At the r2SCAN+rVV10 level, N2-adsorbed hydroxylated bixbyite Y2O3 (111) surface, 3.1 bridging OH groups/nm² (undissociated, 0.52 molecules/nm²) shows a closest bonding distance of adsorbate N to surface Y of 2.76 angstrom and a maximum change in N–N bond length upon adsorption of 0.001 angstrom.